Relaxed structures from a DFT study of these cases:
- a 2-atom In cluster on Mo(110), with half a layer of O in threefold hollows (2×1)
- a single In adatom on Mo(110), with half a layer of O in threefold hollows (2×1)
- a 3-atom In cluster on Mo(110), with half a layer of O in threefold hollows (2×1)
- a 4-atom In cluster on Mo(110), with half a layer of O in threefold hollows (2×1)
- a 5-atom In cluster on Mo(110), with half a layer of O in threefold hollows (2×1)
- a 6-atom In cluster on Mo(110), with half a layer of O in threefold hollows (2×1)

They can include metastable forms and reference structures, such as a clean host or a free molecule. Learned potentials proposed many of the starting structures, and made any amorphous part.

A slab (In4Mo64O8), relaxed in r2SCAN+rVV10 with the first 32 atoms held:
76
Lattice="10.8912 0 0 -3.6304 10.2683 0 0 0 26.3" pbc="T T F"
Mo 0.908 1.284 2
Mo 3.63 1.284 2
Mo 6.353 1.284 2
Mo 9.076 1.284 2
Mo 0 3.851 2
Mo 2.723 3.851 2
Mo 5.446 3.851 2
Mo 8.168 3.851 2
Mo -0.908 6.418 2
Mo 1.815 6.418 2
Mo 4.538 6.418 2
Mo 7.261 6.418 2
Mo -1.815 8.985 2
Mo 0.908 8.985 2
Mo 3.63 8.985 2
Mo 6.353 8.985 2
Mo 0 0 4.223
Mo 2.723 0 4.223
Mo 5.446 0 4.223
Mo 8.168 0 4.223
Mo -0.908 2.567 4.223
Mo 1.815 2.567 4.223
Mo 4.538 2.567 4.223
Mo 7.261 2.567 4.223
Mo -1.815 5.134 4.223
Mo 0.908 5.134 4.223
Mo 3.63 5.134 4.223
Mo 6.353 5.134 4.223
Mo -2.723 7.701 4.223
Mo 0 7.701 4.223
Mo 2.723 7.701 4.223
Mo 5.446 7.701 4.223
Mo 3.621 1.298 6.433
Mo 9.057 1.301 6.432
Mo 2.708 3.876 6.427
Mo 8.15 3.87 6.425
Mo 1.801 6.439 6.426
Mo 7.244 6.434 6.43
Mo 0.901 9.001 6.436
Mo 6.34 9.006 6.433
Mo 0.906 1.288 6.461
Mo 6.348 1.292 6.495
Mo 0.001 3.861 6.455
Mo 5.45 3.866 6.486
Mo -0.91 6.423 6.479
Mo 4.553 6.437 6.468
Mo -1.828 8.986 6.471
Mo 3.622 8.997 6.491
Mo 10.78 0.102 8.616
Mo 9.87 2.69 8.608
Mo 3.517 5.227 8.642
Mo 8.977 5.207 8.637
Mo 2.61 7.783 8.634
Mo 8.058 7.785 8.623
Mo 5.326 0.104 8.7
Mo 1.814 2.506 8.656
Mo 7.279 2.538 8.702
Mo 4.422 2.666 8.669
Mo 0.916 5.083 8.696
Mo 6.356 5.097 8.696
Mo 0.02 7.649 8.7
Mo 5.452 7.653 8.692
Mo -0.908 10.203 8.664
Mo 4.551 10.229 8.708
O -0.501 6.025 9.827
O 4.972 6.041 9.845
O -1.419 8.553 9.818
O 4.023 8.594 9.824
O 1.397 0.848 9.933
O 6.81 0.904 9.859
O 0.479 3.425 9.945
O 5.897 3.471 9.858
In 3.658 1.136 11.171
In 2.475 4.198 11.2
In -0.365 1.578 11.364
In 1.926 2.197 13.517

A slab (In4Mo64O8), relaxed in RPBE with the first 32 atoms held:
76
Lattice="10.8912 0 0 -3.6304 10.2683 0 0 0 26.3" pbc="T T F"
Mo 0.908 1.284 2
Mo 3.63 1.284 2
Mo 6.353 1.284 2
Mo 9.076 1.284 2
Mo 0 3.851 2
Mo 2.723 3.851 2
Mo 5.446 3.851 2
Mo 8.168 3.851 2
Mo -0.908 6.418 2
Mo 1.815 6.418 2
Mo 4.538 6.418 2
Mo 7.261 6.418 2
Mo -1.815 8.985 2
Mo 0.908 8.985 2
Mo 3.63 8.985 2
Mo 6.353 8.985 2
Mo 0 0 4.223
Mo 2.723 0 4.223
Mo 5.446 0 4.223
Mo 8.168 0 4.223
Mo -0.908 2.567 4.223
Mo 1.815 2.567 4.223
Mo 4.538 2.567 4.223
Mo 7.261 2.567 4.223
Mo -1.815 5.134 4.223
Mo 0.908 5.134 4.223
Mo 3.63 5.134 4.223
Mo 6.353 5.134 4.223
Mo -2.723 7.701 4.223
Mo 0 7.701 4.223
Mo 2.723 7.701 4.223
Mo 5.446 7.701 4.223
Mo 0.901 1.286 6.522
Mo 3.613 1.3 6.477
Mo 6.359 1.295 6.525
Mo 9.056 1.299 6.463
Mo -0.001 3.853 6.502
Mo 2.707 3.871 6.477
Mo 5.448 3.865 6.519
Mo 8.149 3.871 6.467
Mo -0.907 6.424 6.501
Mo 1.801 6.441 6.481
Mo 4.535 6.425 6.541
Mo 7.242 6.438 6.466
Mo -1.822 8.985 6.519
Mo 0.89 9.007 6.48
Mo 3.631 8.998 6.533
Mo 6.335 9.004 6.473
Mo 5.331 0.099 8.74
Mo 10.788 0.106 8.702
Mo 4.423 2.671 8.711
Mo 9.875 2.66 8.681
Mo 0.896 5.078 8.741
Mo 8.953 5.244 8.681
Mo 2.601 7.794 8.746
Mo 8.065 7.799 8.703
Mo 1.821 2.539 8.774
Mo 7.263 2.523 8.783
Mo 6.363 5.097 8.777
Mo 3.51 5.224 8.761
Mo -0.009 7.637 8.776
Mo 5.453 7.668 8.775
Mo -0.9 10.226 8.78
Mo 4.541 10.23 8.775
O 1.342 0.871 9.992
O 6.789 0.896 9.971
O 0.418 3.422 10
O 5.882 3.468 9.964
O -0.461 5.97 10.036
O 4.985 6.039 9.965
O -1.387 8.562 10.003
O 4.082 8.605 9.966
In 3.316 1.896 11.546
In 1.85 6.137 11.497
In 0.728 9.129 11.477
In -1.402 4.12 11.647

A slab (In4Mo64O8), relaxed in PBEsol with the first 32 atoms held:
76
Lattice="10.8912 0 0 -3.6304 10.2683 0 0 0 26.3" pbc="T T F"
Mo 0.908 1.284 2
Mo 3.63 1.284 2
Mo 6.353 1.284 2
Mo 9.076 1.284 2
Mo 0 3.851 2
Mo 2.723 3.851 2
Mo 5.446 3.851 2
Mo 8.168 3.851 2
Mo -0.908 6.418 2
Mo 1.815 6.418 2
Mo 4.538 6.418 2
Mo 7.261 6.418 2
Mo -1.815 8.985 2
Mo 0.908 8.985 2
Mo 3.63 8.985 2
Mo 6.353 8.985 2
Mo 0 0 4.223
Mo 2.723 0 4.223
Mo 5.446 0 4.223
Mo 8.168 0 4.223
Mo -0.908 2.567 4.223
Mo 1.815 2.567 4.223
Mo 4.538 2.567 4.223
Mo 7.261 2.567 4.223
Mo -1.815 5.134 4.223
Mo 0.908 5.134 4.223
Mo 3.63 5.134 4.223
Mo 6.353 5.134 4.223
Mo -2.723 7.701 4.223
Mo 0 7.701 4.223
Mo 2.723 7.701 4.223
Mo 5.446 7.701 4.223
Mo 3.615 1.303 6.412
Mo 9.057 1.296 6.405
Mo -0.005 3.852 6.432
Mo 2.712 3.871 6.415
Mo 8.15 3.87 6.409
Mo -0.912 6.423 6.431
Mo 1.806 6.441 6.412
Mo 7.243 6.439 6.409
Mo -1.828 8.987 6.448
Mo 0.893 9.009 6.411
Mo 6.337 9.004 6.416
Mo 0.899 1.289 6.458
Mo 6.357 1.302 6.459
Mo 5.445 3.873 6.454
Mo 4.531 6.43 6.477
Mo 3.629 9.003 6.467
Mo 5.341 0.113 8.626
Mo 10.799 0.108 8.594
Mo 1.823 2.542 8.644
Mo 4.433 2.683 8.602
Mo 9.882 2.657 8.566
Mo 0.891 5.069 8.592
Mo 8.957 5.242 8.571
Mo -0.02 7.63 8.619
Mo 2.609 7.811 8.628
Mo 8.073 7.801 8.588
Mo -0.907 10.218 8.63
Mo 7.266 2.526 8.656
Mo 6.365 5.1 8.652
Mo 3.516 5.239 8.651
Mo 5.458 7.671 8.655
Mo 4.543 10.233 8.651
O 1.366 0.868 9.836
O 6.801 0.902 9.807
O 0.443 3.422 9.839
O 5.895 3.476 9.797
O 4.989 6.039 9.8
O -1.367 8.563 9.838
O 4.092 8.606 9.803
O -0.444 5.99 9.863
In 3.344 1.707 11.21
In 1.752 6.224 11.184
In 0.694 9.087 11.17
In -1.155 4.23 11.437

A slab (In4Mo64O8), relaxed in RPBE with the first 32 atoms held:
76
Lattice="10.8912 0 0 -3.6304 10.2683 0 0 0 26.3" pbc="T T F"
Mo 0.908 1.284 2
Mo 3.63 1.284 2
Mo 6.353 1.284 2
Mo 9.076 1.284 2
Mo 0 3.851 2
Mo 2.723 3.851 2
Mo 5.446 3.851 2
Mo 8.168 3.851 2
Mo -0.908 6.418 2
Mo 1.815 6.418 2
Mo 4.538 6.418 2
Mo 7.261 6.418 2
Mo -1.815 8.985 2
Mo 0.908 8.985 2
Mo 3.63 8.985 2
Mo 6.353 8.985 2
Mo 0 0 4.223
Mo 2.723 0 4.223
Mo 5.446 0 4.223
Mo 8.168 0 4.223
Mo -0.908 2.567 4.223
Mo 1.815 2.567 4.223
Mo 4.538 2.567 4.223
Mo 7.261 2.567 4.223
Mo -1.815 5.134 4.223
Mo 0.908 5.134 4.223
Mo 3.63 5.134 4.223
Mo 6.353 5.134 4.223
Mo -2.723 7.701 4.223
Mo 0 7.701 4.223
Mo 2.723 7.701 4.223
Mo 5.446 7.701 4.223
Mo 0.909 1.287 6.502
Mo 3.619 1.299 6.482
Mo 6.349 1.29 6.541
Mo 9.055 1.3 6.471
Mo 0.003 3.858 6.496
Mo 2.706 3.875 6.473
Mo 5.449 3.862 6.532
Mo 8.148 3.871 6.464
Mo -0.909 6.42 6.521
Mo 1.8 6.438 6.47
Mo 4.551 6.432 6.513
Mo 7.239 6.435 6.467
Mo -1.828 8.987 6.515
Mo 0.897 9.002 6.477
Mo 3.622 8.996 6.535
Mo 6.337 9.007 6.471
Mo 10.779 0.109 8.697
Mo 9.871 2.69 8.683
Mo 3.512 5.224 8.728
Mo 8.969 5.216 8.705
Mo 2.607 7.794 8.707
Mo 8.055 7.793 8.693
Mo 5.326 0.103 8.778
Mo 1.808 2.513 8.754
Mo 7.271 2.541 8.781
Mo 4.42 2.672 8.752
Mo 0.906 5.087 8.777
Mo 6.346 5.101 8.773
Mo 0.007 7.656 8.774
Mo 5.441 7.658 8.767
Mo -0.913 10.215 8.756
Mo 4.544 10.236 8.791
O -0.504 6.027 9.939
O -1.423 8.551 9.935
O 4.028 8.593 9.942
O 1.383 0.85 10.04
O 6.809 0.905 9.984
O 0.462 3.429 10.046
O 5.908 3.475 9.977
O 4.981 6.046 9.965
In 3.675 1.105 11.37
In 2.463 4.27 11.397
In 10.32 1.469 11.511
In 1.848 2.196 13.82

A slab (In4Mo64O8), relaxed in PBEsol with the first 32 atoms held:
76
Lattice="10.8912 0 0 -3.6304 10.2683 0 0 0 26.3" pbc="T T F"
Mo 0.908 1.284 2
Mo 3.63 1.284 2
Mo 6.353 1.284 2
Mo 9.076 1.284 2
Mo 0 3.851 2
Mo 2.723 3.851 2
Mo 5.446 3.851 2
Mo 8.168 3.851 2
Mo -0.908 6.418 2
Mo 1.815 6.418 2
Mo 4.538 6.418 2
Mo 7.261 6.418 2
Mo -1.815 8.985 2
Mo 0.908 8.985 2
Mo 3.63 8.985 2
Mo 6.353 8.985 2
Mo 0 0 4.223
Mo 2.723 0 4.223
Mo 5.446 0 4.223
Mo 8.168 0 4.223
Mo -0.908 2.567 4.223
Mo 1.815 2.567 4.223
Mo 4.538 2.567 4.223
Mo 7.261 2.567 4.223
Mo -1.815 5.134 4.223
Mo 0.908 5.134 4.223
Mo 3.63 5.134 4.223
Mo 6.353 5.134 4.223
Mo -2.723 7.701 4.223
Mo 0 7.701 4.223
Mo 2.723 7.701 4.223
Mo 5.446 7.701 4.223
Mo 0.906 1.289 6.435
Mo 3.621 1.299 6.415
Mo 9.056 1.301 6.412
Mo 0 3.862 6.431
Mo 2.707 3.877 6.409
Mo 8.148 3.87 6.405
Mo 1.801 6.441 6.408
Mo 4.55 6.439 6.443
Mo 7.242 6.434 6.409
Mo -1.831 8.987 6.447
Mo 0.9 9.001 6.416
Mo 6.337 9.006 6.412
Mo 6.346 1.293 6.473
Mo 5.446 3.867 6.465
Mo -0.912 6.422 6.455
Mo 3.619 8.999 6.467
Mo 10.785 0.107 8.577
Mo 1.797 2.504 8.609
Mo 4.427 2.68 8.633
Mo 9.871 2.692 8.568
Mo 6.346 5.103 8.649
Mo 3.522 5.24 8.602
Mo 8.978 5.216 8.592
Mo 5.44 7.661 8.642
Mo 2.616 7.799 8.594
Mo 8.063 7.791 8.578
Mo -0.92 10.207 8.619
Mo 5.332 0.118 8.659
Mo 7.27 2.543 8.657
Mo 0.905 5.087 8.651
Mo 0.011 7.654 8.651
Mo 4.545 10.238 8.665
O 6.817 0.906 9.818
O 5.911 3.477 9.812
O -0.494 6.028 9.778
O 4.987 6.047 9.801
O -1.409 8.552 9.772
O 4.038 8.598 9.781
O 1.397 0.848 9.881
O 0.478 3.434 9.885
In 3.681 1.127 11.101
In 2.523 4.17 11.119
In -0.442 1.552 11.29
In 1.869 2.155 13.362

A slab (In5Mo64O8), relaxed in r2SCAN+rVV10 with the first 32 atoms held:
77
Lattice="10.8912 0 0 -3.6304 10.2683 0 0 0 26.3" pbc="T T F"
Mo 0.908 1.284 2
Mo 3.63 1.284 2
Mo 6.353 1.284 2
Mo 9.076 1.284 2
Mo 0 3.851 2
Mo 2.723 3.851 2
Mo 5.446 3.851 2
Mo 8.168 3.851 2
Mo -0.908 6.418 2
Mo 1.815 6.418 2
Mo 4.538 6.418 2
Mo 7.261 6.418 2
Mo -1.815 8.985 2
Mo 0.908 8.985 2
Mo 3.63 8.985 2
Mo 6.353 8.985 2
Mo 0 0 4.223
Mo 2.723 0 4.223
Mo 5.446 0 4.223
Mo 8.168 0 4.223
Mo -0.908 2.567 4.223
Mo 1.815 2.567 4.223
Mo 4.538 2.567 4.223
Mo 7.261 2.567 4.223
Mo -1.815 5.134 4.223
Mo 0.908 5.134 4.223
Mo 3.63 5.134 4.223
Mo 6.353 5.134 4.223
Mo -2.723 7.701 4.223
Mo 0 7.701 4.223
Mo 2.723 7.701 4.223
Mo 5.446 7.701 4.223
Mo 3.621 1.304 6.436
Mo 9.064 1.303 6.43
Mo 2.714 3.87 6.437
Mo 8.155 3.87 6.433
Mo 1.802 6.438 6.43
Mo 7.247 6.441 6.431
Mo 0.895 9.001 6.426
Mo 6.339 9.001 6.425
Mo 0.899 1.29 6.469
Mo 6.339 1.29 6.471
Mo -0.011 3.861 6.474
Mo 5.433 3.855 6.479
Mo -0.907 6.427 6.477
Mo 4.539 6.428 6.477
Mo -1.809 9 6.47
Mo 3.638 8.994 6.465
Mo 5.338 0.082 8.625
Mo 10.777 0.101 8.61
Mo 1.827 2.507 8.649
Mo 2.622 7.798 8.647
Mo 7.262 2.507 8.661
Mo 4.421 2.671 8.691
Mo 9.846 2.669 8.667
Mo 0.901 5.061 8.679
Mo 6.359 5.082 8.668
Mo 3.521 5.237 8.67
Mo 8.966 5.257 8.663
Mo 0.011 7.66 8.677
Mo 5.452 7.663 8.677
Mo 8.067 7.801 8.654
Mo -0.884 10.219 8.697
Mo 4.559 10.215 8.695
O 6.757 0.865 9.815
O -1.365 8.601 9.841
O 4.071 8.597 9.842
O 1.347 0.859 9.875
O 0.503 3.406 9.948
O 5.94 3.434 9.906
O -0.407 6.011 9.92
O 5.039 6.015 9.916
In 2.633 3.795 11.234
In 8.082 3.849 11.21
In 1.562 6.744 11.247
In 7 6.751 11.245
In -0.157 1.621 11.548

A slab (In5Mo64O8), relaxed in r2SCAN+rVV10 with the first 32 atoms held:
77
Lattice="10.8912 0 0 -3.6304 10.2683 0 0 0 26.3" pbc="T T F"
Mo 0.908 1.284 2
Mo 3.63 1.284 2
Mo 6.353 1.284 2
Mo 9.076 1.284 2
Mo 0 3.851 2
Mo 2.723 3.851 2
Mo 5.446 3.851 2
Mo 8.168 3.851 2
Mo -0.908 6.418 2
Mo 1.815 6.418 2
Mo 4.538 6.418 2
Mo 7.261 6.418 2
Mo -1.815 8.985 2
Mo 0.908 8.985 2
Mo 3.63 8.985 2
Mo 6.353 8.985 2
Mo 0 0 4.223
Mo 2.723 0 4.223
Mo 5.446 0 4.223
Mo 8.168 0 4.223
Mo -0.908 2.567 4.223
Mo 1.815 2.567 4.223
Mo 4.538 2.567 4.223
Mo 7.261 2.567 4.223
Mo -1.815 5.134 4.223
Mo 0.908 5.134 4.223
Mo 3.63 5.134 4.223
Mo 6.353 5.134 4.223
Mo -2.723 7.701 4.223
Mo 0 7.701 4.223
Mo 2.723 7.701 4.223
Mo 5.446 7.701 4.223
Mo 3.618 1.304 6.433
Mo 9.06 1.299 6.428
Mo 2.717 3.873 6.432
Mo 8.155 3.872 6.431
Mo 1.806 6.437 6.427
Mo 7.246 6.441 6.426
Mo 0.894 9.009 6.435
Mo 6.344 9.005 6.438
Mo 0.902 1.291 6.485
Mo 6.351 1.298 6.476
Mo 0.001 3.856 6.457
Mo 5.448 3.872 6.473
Mo -0.911 6.423 6.455
Mo 4.535 6.426 6.496
Mo -1.829 8.991 6.474
Mo 3.624 8.998 6.475
Mo 9.862 2.647 8.641
Mo 4.434 2.664 8.645
Mo 0.9 5.059 8.635
Mo 8.957 5.246 8.607
Mo 2.609 7.797 8.649
Mo 8.073 7.793 8.633
Mo 5.343 0.131 8.674
Mo 10.772 0.103 8.682
Mo 1.819 2.537 8.682
Mo 7.264 2.508 8.694
Mo 6.38 5.084 8.694
Mo 3.513 5.225 8.694
Mo -0.007 7.634 8.659
Mo 5.472 7.655 8.701
Mo -0.894 10.223 8.672
Mo 4.53 10.19 8.66
O 5.899 3.466 9.846
O 4.988 6.025 9.841
O 1.386 0.87 9.901
O 6.865 0.88 9.942
O 0.444 3.434 9.903
O -0.431 5.983 9.906
O -1.355 8.566 9.89
O 4.071 8.556 9.851
In 8.979 1.192 11.207
In 1.76 6.263 11.234
In 0.687 9.105 11.227
In 3.29 1.72 11.297
In -1.024 4.307 11.568

A slab (In5Mo64O8), relaxed in r2SCAN+rVV10 with the first 32 atoms held:
77
Lattice="10.8912 0 0 -3.6304 10.2683 0 0 0 26.3" pbc="T T F"
Mo 0.908 1.284 2
Mo 3.63 1.284 2
Mo 6.353 1.284 2
Mo 9.076 1.284 2
Mo 0 3.851 2
Mo 2.723 3.851 2
Mo 5.446 3.851 2
Mo 8.168 3.851 2
Mo -0.908 6.418 2
Mo 1.815 6.418 2
Mo 4.538 6.418 2
Mo 7.261 6.418 2
Mo -1.815 8.985 2
Mo 0.908 8.985 2
Mo 3.63 8.985 2
Mo 6.353 8.985 2
Mo 0 0 4.223
Mo 2.723 0 4.223
Mo 5.446 0 4.223
Mo 8.168 0 4.223
Mo -0.908 2.567 4.223
Mo 1.815 2.567 4.223
Mo 4.538 2.567 4.223
Mo 7.261 2.567 4.223
Mo -1.815 5.134 4.223
Mo 0.908 5.134 4.223
Mo 3.63 5.134 4.223
Mo 6.353 5.134 4.223
Mo -2.723 7.701 4.223
Mo 0 7.701 4.223
Mo 2.723 7.701 4.223
Mo 5.446 7.701 4.223
Mo 3.619 1.296 6.43
Mo 9.064 1.309 6.432
Mo 2.71 3.873 6.434
Mo 8.159 3.87 6.435
Mo 1.796 6.433 6.433
Mo 7.25 6.436 6.432
Mo 0.889 9.006 6.423
Mo 3.633 8.996 6.448
Mo 6.336 9.008 6.421
Mo 0.916 1.298 6.452
Mo 6.35 1.292 6.481
Mo -0.015 3.859 6.488
Mo 5.435 3.858 6.475
Mo -0.909 6.425 6.492
Mo 4.541 6.426 6.455
Mo -1.809 8.995 6.482
Mo 5.348 0.069 8.64
Mo 10.783 0.094 8.625
Mo 9.884 2.675 8.642
Mo 3.506 5.232 8.638
Mo 5.439 7.629 8.648
Mo 2.614 7.833 8.601
Mo 1.805 2.478 8.655
Mo 7.274 2.521 8.694
Mo 4.412 2.644 8.659
Mo 0.919 5.09 8.709
Mo 6.335 5.06 8.664
Mo 8.955 5.233 8.692
Mo 0.022 7.658 8.7
Mo 8.05 7.797 8.671
Mo -0.904 10.215 8.693
Mo 4.547 10.224 8.682
O 6.768 0.89 9.824
O 5.864 3.415 9.843
O 1.338 0.853 9.854
O 0.464 3.443 9.889
O -0.45 6.023 9.861
O 5.035 6.001 9.95
O -1.362 8.587 9.853
O 4.13 8.576 9.918
In 2.772 3.625 11.177
In 7.241 6.273 11.179
In 6.134 9.342 11.178
In 3.171 6.729 11.368
In 5.439 7.365 13.472

A slab (In5Mo64O8), relaxed in r2SCAN+rVV10 with the first 32 atoms held:
77
Lattice="10.8912 0 0 -3.6304 10.2683 0 0 0 26.3" pbc="T T F"
Mo 0.908 1.284 2
Mo 3.63 1.284 2
Mo 6.353 1.284 2
Mo 9.076 1.284 2
Mo 0 3.851 2
Mo 2.723 3.851 2
Mo 5.446 3.851 2
Mo 8.168 3.851 2
Mo -0.908 6.418 2
Mo 1.815 6.418 2
Mo 4.538 6.418 2
Mo 7.261 6.418 2
Mo -1.815 8.985 2
Mo 0.908 8.985 2
Mo 3.63 8.985 2
Mo 6.353 8.985 2
Mo 0 0 4.223
Mo 2.723 0 4.223
Mo 5.446 0 4.223
Mo 8.168 0 4.223
Mo -0.908 2.567 4.223
Mo 1.815 2.567 4.223
Mo 4.538 2.567 4.223
Mo 7.261 2.567 4.223
Mo -1.815 5.134 4.223
Mo 0.908 5.134 4.223
Mo 3.63 5.134 4.223
Mo 6.353 5.134 4.223
Mo -2.723 7.701 4.223
Mo 0 7.701 4.223
Mo 2.723 7.701 4.223
Mo 5.446 7.701 4.223
Mo 3.618 1.306 6.433
Mo 9.069 1.299 6.435
Mo 2.709 3.868 6.434
Mo 8.16 3.865 6.439
Mo 1.798 6.44 6.426
Mo 7.248 6.442 6.426
Mo 0.891 9.004 6.426
Mo 6.343 9.008 6.427
Mo 0.897 1.294 6.488
Mo 6.34 1.286 6.472
Mo -0.01 3.858 6.484
Mo 5.439 3.857 6.468
Mo -0.911 6.427 6.479
Mo 4.541 6.428 6.459
Mo -1.804 9.005 6.463
Mo 3.635 8.992 6.471
Mo 5.335 0.091 8.624
Mo 10.779 0.089 8.638
Mo 4.43 2.675 8.623
Mo 2.613 7.785 8.648
Mo 8.068 7.79 8.646
Mo 1.837 2.524 8.707
Mo 7.266 2.502 8.668
Mo 9.868 2.656 8.691
Mo 0.908 5.077 8.671
Mo 6.358 5.08 8.655
Mo 3.492 5.259 8.654
Mo 8.963 5.271 8.68
Mo 5.447 7.649 8.685
Mo -0.006 7.663 8.677
Mo -0.898 10.214 8.688
Mo 4.555 10.214 8.691
O 1.31 0.886 9.822
O 6.75 0.854 9.818
O 4.068 8.593 9.838
O 0.448 3.44 9.854
O 5.945 3.429 9.93
O -0.381 6.016 9.944
O 5.037 5.992 9.949
O -1.366 8.61 9.852
In 8.182 3.737 11.16
In 1.609 6.672 11.223
In 7.013 6.792 11.203
In 4.147 4.128 11.382
In 6.439 4.774 13.512

A slab (In5Mo64O8), relaxed in RPBE with the first 32 atoms held:
77
Lattice="10.8912 0 0 -3.6304 10.2683 0 0 0 26.3" pbc="T T F"
Mo 0.908 1.284 2
Mo 3.63 1.284 2
Mo 6.353 1.284 2
Mo 9.076 1.284 2
Mo 0 3.851 2
Mo 2.723 3.851 2
Mo 5.446 3.851 2
Mo 8.168 3.851 2
Mo -0.908 6.418 2
Mo 1.815 6.418 2
Mo 4.538 6.418 2
Mo 7.261 6.418 2
Mo -1.815 8.985 2
Mo 0.908 8.985 2
Mo 3.63 8.985 2
Mo 6.353 8.985 2
Mo 0 0 4.223
Mo 2.723 0 4.223
Mo 5.446 0 4.223
Mo 8.168 0 4.223
Mo -0.908 2.567 4.223
Mo 1.815 2.567 4.223
Mo 4.538 2.567 4.223
Mo 7.261 2.567 4.223
Mo -1.815 5.134 4.223
Mo 0.908 5.134 4.223
Mo 3.63 5.134 4.223
Mo 6.353 5.134 4.223
Mo -2.723 7.701 4.223
Mo 0 7.701 4.223
Mo 2.723 7.701 4.223
Mo 5.446 7.701 4.223
Mo 0.896 1.293 6.525
Mo 3.617 1.307 6.476
Mo 6.341 1.29 6.518
Mo 9.062 1.304 6.48
Mo -0.009 3.862 6.521
Mo 2.706 3.873 6.481
Mo 5.437 3.855 6.527
Mo 8.153 3.869 6.483
Mo -0.906 6.424 6.515
Mo 1.798 6.437 6.471
Mo 4.541 6.423 6.518
Mo 7.245 6.437 6.474
Mo -1.813 8.998 6.512
Mo 0.891 9.005 6.466
Mo 3.633 8.988 6.498
Mo 6.34 9.006 6.473
Mo 5.338 0.094 8.707
Mo 10.768 0.092 8.739
Mo 4.415 2.673 8.749
Mo 9.86 2.68 8.75
Mo 3.512 5.238 8.747
Mo 8.968 5.257 8.742
Mo 2.616 7.811 8.704
Mo 8.063 7.798 8.716
Mo 4.522 10.204 8.742
Mo 1.805 2.507 8.756
Mo 7.258 2.512 8.77
Mo 0.906 5.077 8.777
Mo 6.353 5.088 8.769
Mo 0 7.658 8.755
Mo 5.44 7.662 8.761
Mo -0.904 10.22 8.764
O 1.334 0.861 9.955
O 6.771 0.852 9.979
O 0.483 3.424 10.037
O 5.906 3.433 10.01
O -0.407 6.024 10.036
O 5.014 6.009 10.023
O -1.368 8.6 9.954
O 4.064 8.567 9.971
In 8.179 3.976 11.424
In 9.127 0.916 11.505
In 2.716 3.737 11.456
In 1.629 6.867 11.466
In 6.998 6.96 11.512

A slab (In5Mo64O8), relaxed in PBEsol with the first 32 atoms held:
77
Lattice="10.8912 0 0 -3.6304 10.2683 0 0 0 26.3" pbc="T T F"
Mo 0.908 1.284 2
Mo 3.63 1.284 2
Mo 6.353 1.284 2
Mo 9.076 1.284 2
Mo 0 3.851 2
Mo 2.723 3.851 2
Mo 5.446 3.851 2
Mo 8.168 3.851 2
Mo -0.908 6.418 2
Mo 1.815 6.418 2
Mo 4.538 6.418 2
Mo 7.261 6.418 2
Mo -1.815 8.985 2
Mo 0.908 8.985 2
Mo 3.63 8.985 2
Mo 6.353 8.985 2
Mo 0 0 4.223
Mo 2.723 0 4.223
Mo 5.446 0 4.223
Mo 8.168 0 4.223
Mo -0.908 2.567 4.223
Mo 1.815 2.567 4.223
Mo 4.538 2.567 4.223
Mo 7.261 2.567 4.223
Mo -1.815 5.134 4.223
Mo 0.908 5.134 4.223
Mo 3.63 5.134 4.223
Mo 6.353 5.134 4.223
Mo -2.723 7.701 4.223
Mo 0 7.701 4.223
Mo 2.723 7.701 4.223
Mo 5.446 7.701 4.223
Mo 0.896 1.291 6.443
Mo 3.62 1.305 6.416
Mo 6.338 1.29 6.448
Mo 9.063 1.303 6.412
Mo -0.013 3.861 6.449
Mo 2.712 3.872 6.416
Mo 8.153 3.87 6.415
Mo 1.801 6.439 6.412
Mo 7.245 6.441 6.414
Mo -1.811 9.002 6.447
Mo 0.892 9.002 6.408
Mo 3.638 8.995 6.442
Mo 6.336 8.999 6.409
Mo 5.431 3.855 6.458
Mo -0.909 6.428 6.454
Mo 4.538 6.428 6.456
Mo 5.343 0.092 8.585
Mo 10.786 0.11 8.574
Mo 1.815 2.508 8.603
Mo 7.254 2.506 8.625
Mo 4.423 2.679 8.647
Mo 9.85 2.675 8.627
Mo 0.894 5.064 8.633
Mo 6.351 5.078 8.632
Mo 3.526 5.244 8.633
Mo 8.971 5.266 8.623
Mo 0.005 7.663 8.639
Mo 5.446 7.662 8.643
Mo 2.629 7.811 8.602
Mo 8.073 7.812 8.61
Mo -0.895 10.221 8.65
Mo 4.549 10.216 8.652
O 1.362 0.861 9.833
O 6.762 0.862 9.775
O -1.355 8.603 9.797
O 4.082 8.598 9.801
O 0.5 3.42 9.888
O 5.928 3.429 9.857
O -0.407 6.013 9.867
O 5.035 6.015 9.867
In 8.15 3.839 11.134
In 2.644 3.763 11.165
In 1.645 6.731 11.159
In 7.086 6.735 11.161
In -0.223 1.637 11.476
